First-principles data

Within GGA-PBEsol, the neutral point defect Va_In (site 3 of 3) in monoclinic In5KS8 in #12 (periodic cell with 28 atoms) is found to have a M_tot per cell of 1 Bohr magnetons.

Within SOGGA11, the point defect S_O (site 1 of 4) in pseudolyonsite (V2Cu3O8) (sublattice concentration 1/16) (remark: not the ground state; doubtful: the moment doesn't fit the electron count, so bands are partly filled on this k-mesh) is found to have a M_tot per cell of 5.255 Bohr magnetons and a largest on-site spin moment of 0.565 Bohr magnetons.

Within optPBE-vdW, Mo substituting for Ni in NiTa2O6 in P42/mnm (1 in 4) is found to have a M_tot per cell of 8 Bohr magnetons and a largest on-site spin moment of 2.266 Bohr magnetons.

Vanadium on the silicon site in HP3-SiS2 (sublattice concentration 1/8) was studied in GGA-PBEsol, where its M_tot per cell equals 1 Bohr magnetons and its largest on-site spin moment equals 0.899 Bohr magnetons.